Simulation summary

[PBEsol ΔSCF on r2SCAN+rVV10 geometries] α-cristobalite SiO2(101) with 4.9 single silanols per nm², N atom (in C6H16MoN3; bonded to C and Mo) of the adsorbed product of the step O-Mo(NtBu)2(NMe2)* → O-Mo(NtBu)(NMe2)(NH)* + Me2C=CH2 (earlier: Mo(NtBu)2(NMe2)2 binds at O-H and loses NMe2 as HNMe2), coverage 0.61 per nm² (remark: its lab check passed, but had no case like this; the product may have lower forms): N 1s core-electron binding energy (CEBE) from the adsorbate-free substrate's vacuum level on a scale anchored to one measured line = 403.34 eV
[r2SCAN ΔSCF on r2SCAN+rVV10 geometries] clean β-Si3N4(0001) slab, surface N atom (bonded to 3 Si; 1.7 Å below the surface's top heavy atom; N-Si 1.73 Å; one of 3 alike) (remark: its lab check passed, but had no case like this; the surface is metastable, as it has a lower form): N 1s CEBE (vs. vacuum, calibrated to one measured line) = 402.12 eV
[HSE06 ΔSCF on r2SCAN+rVV10 geometries] amorphous InGaZnO4 with a surface OH density of 6.9 nm⁻², N atom (in C10H31N5Ta; bonded to H, 2 C and Ta; donating an H bond to O) of reacted Ta(NMe2)5 (turned into C10H31N5Ta (with H from the slab, on Ga and O)), adsorbed at a surface density of 0.86 × 10¹⁴ per cm² (remark: its lab check passed, but had no case like this; one small patch, and a learned potential made the glass; the surface is metastable, as it has a lower form; other products may be lower): N 1s core-electron binding energy (CEBE) from the adsorbate-free substrate's vacuum level on a scale anchored to one measured line = 403.97 eV
[r2SCAN ΔSCF on r2SCAN+rVV10 geometries] clean monoclinic HfO2(-111) surface, N atom (in C3H10NSi; bonded to H and Si, and to Hf of the surface) of reacted SiMe3(NHSiMe3) (split into C3H9Si (on O) and C3H10NSi (on Hf)), adsorbed at a surface density of 0.76 × 10¹⁴ per cm² (remark: its lab check passed, but had no case like this; other products may be lower): N 1s core-electron binding energy (CEBE) from the adsorbate-free substrate's vacuum level on a scale anchored to one measured line = 401.68 eV
[r2SCAN ΔSCF on r2SCAN+rVV10 geometries] Mo(110), with half a layer of O in threefold hollows (2×1), N atom (in C9H17N2Zr; bonded to 2 C and Zr, and to Mo of the surface) of reacted ZrCp(NMe2)3 (split into C9H17N2Zr (on Mo and O) and C2H6N (on Mo)), coverage 0.89 per nm² (remark: its lab check passed, but had no case like this; other products may be lower): EB(N 1s) (EF = 0, calibrated to one experimental line) = 398.22 eV
[HSE06 ΔSCF on r2SCAN+rVV10 geometries] surface-hydroxylated m-ZrO2(-111) (4.5 OH_br/nm²), N atom (in C6H18HfN3; bonded to 2 C and Hf, and to Zr of the surface; one of 2 alike) of the adsorbed product of the step O-H* + Hf(NMe2)4 → O-Hf(NMe2)3* + HNMe2, adsorbed at a surface density of 0.75 × 10¹⁴ per cm² (remark: its lab check passed, but had no case like this; the product may have lower forms): N 1s core-electron binding energy (CEBE) from the adsorbate-free substrate's vacuum level on a scale anchored to one measured line = 402.75 eV
[PBEsol ΔSCF on r2SCAN+rVV10 geometries] bare Ru(0001), N atom (bonded to 2 C and Ta; one of 2 alike) of intact adsorbed Ta(NMe2)5, coverage 0.99 per nm² (remark: its lab check passed, but had no case like this; at best metastable, as a reacted form is lower; the hole is probably overscreened in this small cell; a charge-transfer final state, so the main line may lie higher): EB(N 1s) (EF = 0, calibrated to one experimental line) = 397.99 eV
[RPBE ΔSCF on r2SCAN+rVV10 geometries] bare cubic TaN(100), distorted, surface N atom (bonded to 4 Ta, and to C of the adsorbate; 0.5 Å above the adsorbate-free surface's top heavy atom) beside reacted hexafluorobutadiene (split into C4F2 (on N and Ta) and 4 × F (on Ta)), coverage 0.65 per nm² (remark: its lab check passed, but had no case like this; the thin slab distorts; the surface is metastable, as it has a lower form; the slab is probably too thin, so it may be 0.4 eV off; other products may be lower): EB(N 1s) (EF = 0, calibrated to one experimental line) = 398.41 eV, nitrogen 1s core-electron binding energy shift (ΔCEBE) from the same level in the substrate = -0.04 eV
[r2SCAN ΔSCF on r2SCAN+rVV10 geometries] pristine Cu(111), N atom (bonded to 3 C, and to Cu of the surface) of intact adsorbed NMe3, adsorbed at a surface density of 1.14 × 10¹⁴ per cm² (remark: its lab check passed, but had no case like this): EB(N 1s) (EF = 0, calibrated to one experimental line) = 399.95 eV
[r2SCAN ΔSCF on r2SCAN+rVV10 geometries] bare Ir(111), N atom (in C6H18N3Si; bonded to 2 C and Si) of reacted SiH(NMe2)3 (split into C6H18N3Si (on Ir) and H (on Ir)), coverage 0.98 per nm² (remark: its lab check passed, but had no case like this; other products may be lower; the hole is probably overscreened in this small cell): EB(N 1s) (EF = 0, calibrated to one experimental line) = 398.47 eV
[RPBE ΔSCF on r2SCAN+rVV10 geometries] (111)-oriented TiN with O on every N site of the next growth layer and H attached to one of every three such O atoms, N atom (bonded to O, and to 3 Ti of the surface) of intact adsorbed NO, adsorbed at a surface density of 1.08 × 10¹⁴ per cm² (remark: its lab check passed, but had no case like this; an idealized termination; a bond of the surface opens): EB(N 1s) (EF = 0, calibrated to one experimental line) = 397.55 eV, nitrogen 1s core-electron binding energy shift (ΔCEBE) from the same level in the substrate = 0.34 eV
[RPBE ΔSCF on r2SCAN+rVV10 geometries] bare C54-phase TiSi2(001), N atom (bonded to 2 Si and 2 Ti of the surface) of reacted NO (split into N (on Si and Ti) and O (on Si and Ti)), adsorbed at a surface density of 0.64 × 10¹⁴ per cm² (remark: its lab check passed, but had no case like this; the thin slab distorts; the surface is metastable, as it has a lower form; other products may be lower): EB(N 1s) (EF = 0, calibrated to one experimental line) = 396.81 eV
[HSE06 ΔSCF on r2SCAN+rVV10 geometries] bare Si(100) p(2×2) surface with tilted dimers, N atom (bonded to 2 C and Al) of intact adsorbed Al(NMe2)3, adsorbed at a surface density of 0.85 × 10¹⁴ per cm² (remark: its lab check passed, but had no case like this): N 1s core-electron binding energy (CEBE) from the adsorbate-free substrate's vacuum level on a scale anchored to one measured line = 403.35 eV
[PBEsol ΔSCF on r2SCAN+rVV10 geometries] clean AlN(10-10), N atom (bonded to 2 C and Si) of intact adsorbed SiH(NMe2)3, adsorbed at a surface density of 1.08 × 10¹⁴ per cm² (remark: its lab check passed, but had no case like this; at best metastable, as a reacted form is lower): N 1s core-electron binding energy (CEBE) from the adsorbate-free substrate's vacuum level on a scale anchored to one measured line = 405.19 eV, nitrogen 1s core-electron binding energy shift (ΔCEBE) from the same level in the substrate = 3.84 eV
[HSE06 ΔSCF on r2SCAN+rVV10 geometries] hydroxylated α-Al2O3(0001) slab carrying 15.3 bridging OH groups per square nanometer of surface, N atom (in C12H30HfN3; bonded to 2 C and Hf; one of 3 alike) of the adsorbed product of the step O-H* + Hf(NEt2)4 → O-Hf(NEt2)3* + HNEt2, adsorbed at a surface density of 0.73 × 10¹⁴ per cm² (remark: its lab check passed, but had no case like this; the product may have lower forms): N 1s core-electron binding energy (CEBE) from the adsorbate-free substrate's vacuum level on a scale anchored to one measured line = 401.11 eV
[RPBE ΔSCF on r2SCAN+rVV10 geometries] clean RuAl(110), N atom (bonded to O, and to Ru of the surface) of intact adsorbed NO, adsorbed at a surface density of 1.00 × 10¹⁴ per cm² (remark: its lab check passed, but had no case like this; at best metastable, as a reacted form is lower): EB(N 1s) (EF = 0, calibrated to one experimental line) = 400.24 eV
[PBEsol ΔSCF on r2SCAN geometries] metal-insulator-metal stack of monoclinic (010) ZrO2 with (001) TiN electrodes and an additional oxygen dose of 5.5 × 10¹⁴ atoms/cm², mean line of the regular N atoms inside the electrode in a stack (remark: one small model of the interface): EB(N 1s) relative to EF, calibrated to one measured peak = 397.40 eV